Simulation summary

Calculations on an In atom (bonded to 6 O at 2.14 to 2.30 Å) in InGaZnO4 quenched into the amorphous state at 270 K ps⁻¹ (no defects, quench #7) with HSE06 on r²SCAN geometries (remark: such values missed their lab check, which had only other elements; a learned potential made the glass) yield a quadrupole coupling C_Q of ¹¹⁵In of -143 MHz.